First-principles data

Calculations on LaAuN in P4/nmm with r2SCAN yield a La 5d contribution to N(E<sub>F</sub>) in states per eV per La atom of 0.10, a La 4f contribution to N(E<sub>F</sub>) in states per eV per La atom of 0.047, an Au 5d contribution to N(E<sub>F</sub>) in states per eV per Au atom of 0.10 and a N 2p contribution to N(E<sub>F</sub>) in states per eV per N atom of 0.29.
With r2SCAN, we obtain for Nb4InC2Bi in P-6m2 an ε″ (interband, 0.5 eV) of 47, an ε″ (interband, 0.75 eV) of 49, an ε″ (interband, 1 eV) of 38, an ε″ (interband, 1.25 eV) of 36, an ε″ (interband, 1.5 eV) of 28 and an ε″ (interband, 2 eV) of 20.